## orthorhombic CdSeO3 [Pnma, orthorhombic], T/K = 300
r²SCAN results
frequency at which the normalised accumulated lattice thermal conductivity for 100 nm crystallites reaches 50%: 67 cm^-1
frequency at which the normalised accumulated lattice thermal conductivity for 100 nm crystallites reaches 90%: 168 cm^-1

## Ba3Zn2P4 [C2/m], at 600 K
r2SCAN+rVV10 results
frequency at which the normalised accumulated lattice thermal conductivity for 100 nm crystallites reaches 50%: 47 cm^-1
frequency at which the normalised accumulated lattice thermal conductivity for 100 nm crystallites reaches 90%: 117 cm^-1

## NdS2 [P21/c], at 300 K
r²SCAN results
frequency at which the normalised accumulated lattice thermal conductivity for 100 nm crystallites reaches 50%: 68 cm^-1
frequency at which the normalised accumulated lattice thermal conductivity for 100 nm crystallites reaches 90%: 148 cm^-1

## monoclinic In2BaAs2 [P2/m, monoclinic], T/K = 300
r2SCAN+rVV10 results
frequency at which the normalised accumulated lattice thermal conductivity for 100 nm crystallites reaches 50%: 49 cm^-1
frequency at which the normalised accumulated lattice thermal conductivity for 100 nm crystallites reaches 90%: 96 cm^-1

## monoclinic CuP2 [P21/c, monoclinic], T/K = 300
r²SCAN results
frequency at which the normalised accumulated lattice thermal conductivity for 100 nm crystallites reaches 50%: 57 cm^-1
frequency at which the normalised accumulated lattice thermal conductivity for 100 nm crystallites reaches 90%: 177 cm^-1

## monoclinic Co2P2O7 [P21/c, monoclinic], T/K = 300
r2SCAN+U results
frequency at which the normalised accumulated lattice thermal conductivity for 100 nm crystallites reaches 50%: 93 cm^-1
frequency at which the normalised accumulated lattice thermal conductivity for 100 nm crystallites reaches 90%: 307 cm^-1

## monoclinic Sr5BaTe6 [C2/m, monoclinic], T/K = 600
r2SCAN+rVV10 results
frequency at which the normalised accumulated lattice thermal conductivity for 100 nm crystallites reaches 50%: 55 cm^-1
frequency at which the normalised accumulated lattice thermal conductivity for 100 nm crystallites reaches 90%: 88 cm^-1

## rhabdophane-type NdPO4, T/K = 300
r²SCAN results
frequency at which the normalised accumulated lattice thermal conductivity for 100 nm crystallites reaches 50%: 67 cm^-1
frequency at which the normalised accumulated lattice thermal conductivity for 100 nm crystallites reaches 90%: 208 cm^-1

## Ge2P2S6 [P21/c], at 600 K
r²SCAN results
frequency at which the normalised accumulated lattice thermal conductivity for 100 nm crystallites reaches 50%: 36 cm^-1
frequency at which the normalised accumulated lattice thermal conductivity for 100 nm crystallites reaches 90%: 113 cm^-1

## cubic Ir2HgS4 [Fd-3m, cubic], T/K = 600
r²SCAN results
frequency at which the normalised accumulated lattice thermal conductivity for 100 nm crystallites reaches 50%: 87 cm^-1
frequency at which the normalised accumulated lattice thermal conductivity for 100 nm crystallites reaches 90%: 164 cm^-1

## Cu2MgSiTe4 [I-42m], at 300 K
r2SCAN+rVV10 results
frequency at which the normalised accumulated lattice thermal conductivity for 100 nm crystallites reaches 50%: 44 cm^-1
frequency at which the normalised accumulated lattice thermal conductivity for 100 nm crystallites reaches 90%: 97 cm^-1

## hexagonal Ca7H12Cl2 [P-6, hexagonal], T/K = 600
r²SCAN results
frequency at which the normalised accumulated lattice thermal conductivity for 100 nm crystallites reaches 50%: 99 cm^-1
frequency at which the normalised accumulated lattice thermal conductivity for 100 nm crystallites reaches 90%: 171 cm^-1

## monoclinic SnRhS [P21/c, monoclinic], T/K = 300
r²SCAN results
frequency at which the normalised accumulated lattice thermal conductivity for 100 nm crystallites reaches 50%: 74 cm^-1
frequency at which the normalised accumulated lattice thermal conductivity for 100 nm crystallites reaches 90%: 133 cm^-1

## SnMoO4 [I41md], at 300 K
r²SCAN results
frequency at which the normalised accumulated lattice thermal conductivity for 100 nm crystallites reaches 50%: 119 cm^-1
frequency at which the normalised accumulated lattice thermal conductivity for 100 nm crystallites reaches 90%: 242 cm^-1

## marcasite-type OsTe2, T/K = 600
r²SCAN results
frequency at which the normalised accumulated lattice thermal conductivity for 100 nm crystallites reaches 50%: 95 cm^-1
frequency at which the normalised accumulated lattice thermal conductivity for 100 nm crystallites reaches 90%: 150 cm^-1

## tetragonal CoKO2 [P4/nmm, tetragonal], T/K = 300
r2SCAN+U results
frequency at which the normalised accumulated lattice thermal conductivity for 100 nm crystallites reaches 50%: 92 cm^-1
frequency at which the normalised accumulated lattice thermal conductivity for 100 nm crystallites reaches 90%: 371 cm^-1

## monoclinic Al2Se2S [C2/m, monoclinic], T/K = 600
r2SCAN+rVV10 results
frequency at which the normalised accumulated lattice thermal conductivity for 100 nm crystallites reaches 50%: 60 cm^-1
frequency at which the normalised accumulated lattice thermal conductivity for 100 nm crystallites reaches 90%: 130 cm^-1

## tetragonal Bi2Ni4Zr2HfSb2 [I-42m, tetragonal], T/K = 300
r²SCAN results
frequency at which the normalised accumulated lattice thermal conductivity for 100 nm crystallites reaches 50%: 58 cm^-1
frequency at which the normalised accumulated lattice thermal conductivity for 100 nm crystallites reaches 90%: 141 cm^-1

## orthorhombic ZnSr2As2 [Cmc21, orthorhombic], T/K = 300
r2SCAN+rVV10 results
frequency at which the normalised accumulated lattice thermal conductivity for 100 nm crystallites reaches 50%: 51 cm^-1
frequency at which the normalised accumulated lattice thermal conductivity for 100 nm crystallites reaches 90%: 142 cm^-1

## monoclinic Mn2Ba2As2O [C2/m, monoclinic], T/K = 600
r²SCAN results
frequency at which the normalised accumulated lattice thermal conductivity for 100 nm crystallites reaches 50%: 53 cm^-1
frequency at which the normalised accumulated lattice thermal conductivity for 100 nm crystallites reaches 90%: 111 cm^-1

## monoclinic AuGeSiP3 [Cm, monoclinic], T/K = 600
r²SCAN results
frequency at which the normalised accumulated lattice thermal conductivity for 100 nm crystallites reaches 50%: 74 cm^-1
frequency at which the normalised accumulated lattice thermal conductivity for 100 nm crystallites reaches 90%: 187 cm^-1

## cubic AuBa2As [Fm-3m, cubic], T/K = 300
r2SCAN+rVV10 results
frequency at which the normalised accumulated lattice thermal conductivity for 100 nm crystallites reaches 50%: 61 cm^-1
frequency at which the normalised accumulated lattice thermal conductivity for 100 nm crystallites reaches 90%: 103 cm^-1

## monoclinic Cu3NaF7 [C2/c, monoclinic], T/K = 300
r²SCAN results
frequency at which the normalised accumulated lattice thermal conductivity for 100 nm crystallites reaches 50%: 60 cm^-1
frequency at which the normalised accumulated lattice thermal conductivity for 100 nm crystallites reaches 90%: 348 cm^-1

## hexagonal GaNiSm3S7 [P63, hexagonal], T/K = 600
r²SCAN results
frequency at which the normalised accumulated lattice thermal conductivity for 100 nm crystallites reaches 50%: 38 cm^-1
frequency at which the normalised accumulated lattice thermal conductivity for 100 nm crystallites reaches 90%: 100 cm^-1

## cubic AlAuTi [F-43m, cubic], T/K = 300
r²SCAN results
frequency at which the normalised accumulated lattice thermal conductivity for 100 nm crystallites reaches 50%: 82 cm^-1
frequency at which the normalised accumulated lattice thermal conductivity for 100 nm crystallites reaches 90%: 246 cm^-1

## CaCd2Sb2 [P-3m1], at 300 K
r2SCAN+rVV10 results
frequency at which the normalised accumulated lattice thermal conductivity for 100 nm crystallites reaches 50%: 37 cm^-1
frequency at which the normalised accumulated lattice thermal conductivity for 100 nm crystallites reaches 90%: 112 cm^-1

## rhombohedral BaMn2P2O8 [R-3, rhombohedral], T/K = 600
r2SCAN+U results
frequency at which the normalised accumulated lattice thermal conductivity for 100 nm crystallites reaches 50%: 83 cm^-1
frequency at which the normalised accumulated lattice thermal conductivity for 100 nm crystallites reaches 90%: 964 cm^-1

## orthorhombic CrScZnO4 [Imma, orthorhombic], T/K = 300
r2SCAN+U results
frequency at which the normalised accumulated lattice thermal conductivity for 100 nm crystallites reaches 50%: 107 cm^-1
frequency at which the normalised accumulated lattice thermal conductivity for 100 nm crystallites reaches 90%: 248 cm^-1

## trigonal Be2CaAs2 [P-3m1, trigonal], T/K = 600
r²SCAN results
frequency at which the normalised accumulated lattice thermal conductivity for 100 nm crystallites reaches 50%: 121 cm^-1
frequency at which the normalised accumulated lattice thermal conductivity for 100 nm crystallites reaches 90%: 175 cm^-1

## tetragonal Sc2Ca2Si2O [I4/mmm, tetragonal], T/K = 300
r²SCAN results
frequency at which the normalised accumulated lattice thermal conductivity for 100 nm crystallites reaches 50%: 104 cm^-1
frequency at which the normalised accumulated lattice thermal conductivity for 100 nm crystallites reaches 90%: 250 cm^-1

## trigonal CdAs2O6 [P-31m, trigonal], T/K = 300
r²SCAN results
frequency at which the normalised accumulated lattice thermal conductivity for 100 nm crystallites reaches 50%: 127 cm^-1
frequency at which the normalised accumulated lattice thermal conductivity for 100 nm crystallites reaches 90%: 389 cm^-1

## monoclinic Sr6Se5S [C2/m, monoclinic], T/K = 300
r2SCAN+rVV10 results
frequency at which the normalised accumulated lattice thermal conductivity for 100 nm crystallites reaches 50%: 75 cm^-1
frequency at which the normalised accumulated lattice thermal conductivity for 100 nm crystallites reaches 90%: 120 cm^-1